Formula	Symmetry	Functional	Result
BaPuF5	P4/mmm	DFT (r2SCAN)	volume 15.1 Å³ per atom
Ca2AgZn3	Cm	DFT (r2SCAN)	field gradient Vzz (Ag) 5.11 ×10²¹ V/m²; field gradient's asymmetry (Ag) 0.05
La<sub>10</sub>Se<sub>19</sub>	P4<sub>2</sub>/n	r²SCAN+rVV10	calculated band gap 0.79 eV
SrSnVF<sub>6</sub>	P-31c	r²SCAN + spin-orbit coupling	orbital moments (spins along c, V) -0.029 μB; orbital moments (spins along [1 −1 0], V) -0.029 μB
La<sub>4</sub>AgIn<sub>12</sub>	Im-3m	DFT (r2SCAN)	volume 26.5 Å³ per atom
FrEuBr3	Cmcm	r²SCAN+rVV10	calculated least direct gap 1.09 eV; calculated band gap with spin-orbit coupling 0.79 eV
YbPdSn<sub>2</sub>	Cmcm	DFT (r2SCAN)	states at the Fermi level 0.49 per eV per atom
Cs<sub>4</sub>CaPu<sub>3</sub>O<sub>12</sub>	R-3	r²SCAN+U	nearest neighbours (Pu–O) 1.94 Å; nearest neighbours (Ca–O) 2.47 Å; nearest neighbours (Cs–O) 3.12 Å
Zr3Pt3Zn2Al	Amm2	DFT (r2SCAN)	elastic constant (C44) 58.5 GPa; elastic constant (C55) 76.6 GPa; elastic constant (C66) 77.8 GPa
Na<sub>2</sub>Ag<sub>2</sub>CdBr<sub>6</sub>	C2/m	r²SCAN + spin-orbit coupling	r2SCAN gap with the coupling 2.46 eV
TlCrBr<sub>3</sub>	Pm-3m	r²SCAN+U+rVV10	states at the Fermi level per eV per atom of its element (Tl 6s) 0.00; states at the Fermi level per eV per atom of its element (Tl 6p) 0.004; states at the Fermi level per eV per atom of its element (Cr 3d) 0.53; states at the Fermi level per eV per atom of its element (Br 4p) 0.059
MnPtSbO<sub>6</sub>	Pc	r²SCAN+U shifted to the HSE06 gap	calculated onset above band gap 0.13 eV; onset of direct absorption at 10 per μm 2.05 eV; direct absorption at 589 nm 13 per μm; efficiency of an ideal solar cell 0.5 μm thick by direct absorption 21.8 %
K<sub>2</sub>HfTeO<sub>6</sub>	Fm-3m	hybrid DFT (HSE06)	calculated band gap 4.37 eV
Li<sub>4</sub>ZnAl<sub>3</sub>	P-4m2	DFT (r2SCAN)	mean Bader basin volume (Li) 3.6 Å³; mean Bader basin volume (Zn) 28.1 Å³; mean Bader basin volume (Al) 26.5 Å³
TaNb<sub>2</sub>Pt<sub>3</sub>	Pmma	DFT (r2SCAN)	bulk modulus 253 GPa
In<sub>2</sub>GaPuBr<sub>6</sub>	R3	r²SCAN+rVV10 shifted to the HSE06 gap	refractive index at 589 nm (across c) 2.12; refractive index at 589 nm (along c) 2.05
Ba<sub>2</sub>Pt<sub>6</sub>AlSi	R-3m	DFT (r2SCAN)	plasma frequency 3.28 eV; rms Fermi velocity 3.68 ×10⁵ m/s; resistivity times mean free path 23.1 ×10⁻¹⁶ Ω m²; lowest plasma frequency 1.64 eV; highest plasma frequency 3.84 eV; resistivity times mean free path along best axis 17.6 ×10⁻¹⁶ Ω m²
LaMgGe	P4/nmm	DFT (r2SCAN)	quadrupole coupling size (Mg) 2.02 MHz; highest NQR line (Mg) 0.606 MHz; field gradient Vzz (Ge) 5.20 ×10²¹ V/m²; field gradient's asymmetry (Ge) 0.00; quadrupole coupling size (Ge) 24.7 MHz; highest NQR line (Ge) 4.11 MHz
Hf<sub>2</sub>Ti<sub>3</sub>Bi<sub>2</sub>	C2/m	DFT (r2SCAN)	elastic constant (C11) 147 GPa; elastic constant (C12) 78.0 GPa; elastic constant (C13) 60.6 GPa; elastic constant (C22) 129 GPa; elastic constant (C23) 84.7 GPa; elastic constant (C33) 151 GPa
La<sub>3</sub>Rh<sub>8</sub>Au	R-3m	DFT (r2SCAN)	interband ε2 (0.5 eV) 78; interband ε2 (0.75 eV) 50; interband ε2 (1 eV) 44; interband ε2 (1.25 eV) 47; interband ε2 (1.5 eV) 47; interband ε2 (2 eV) 28
BaSrPd<sub>2</sub>As<sub>2</sub>	P-3m1	r²SCAN+rVV10	mean Bader basin volume (Ba) 26.4 Å³; mean Bader basin volume (Sr) 18.9 Å³; mean Bader basin volume (Pd) 24.1 Å³; mean Bader basin volume (As) 26.9 Å³
CdF<sub>2</sub>·2H<sub>2</sub>O	C2/m	r²SCAN+rVV10	electrons per atom (filled shells, Cd 4d) 10; band centre from the valence band top (filled shells, Cd 4d) -5.07 eV; electrons per atom (filled shells, O 2p) 5.1; band centre from the valence band top (filled shells, O 2p) -2.97 eV; electrons per atom (filled shells, H 1s) 0.3; band centre from the valence band top (filled shells, H 1s) -6.22 eV
SrIr<sub>2</sub>Ga<sub>5</sub>	Immm	DFT (r2SCAN)	calculated band gap 0.00 eV
NiIr3Si2	P-4m2	DFT (r2SCAN)	field gradient Vzz (Ni) 0.54 ×10²¹ V/m²; field gradient's asymmetry (Ni) 0.00; quadrupole coupling size (Ni) 2.13 MHz; highest NQR line (Ni) 1.06 MHz; field gradient Vzz (Si) 0.92 ×10²¹ V/m²; field gradient's asymmetry (Si) 0.76